{"compound": "Zr(CH3NCH2)(N(CH3)2)3 adsorbed on Si-terminated ZrSi2(021) (axes c < a < b)", "method": "rev-vdW-DF2", "minimum Zr(ads)-Zr(surf) bond distance [Å]": 3.20, "closest Zr(ads)–Si(surf) contact [Å]": 3.22, "closest C(ads)–Si(surf) contact [Å]": 1.95, "closest N(ads)–Si(surf) contact [Å]": 1.86, "r(C–H) within the adsorbate [Å]": 1.14, "longest Zr–N bond in the adsorbed species [Å]": 2.46}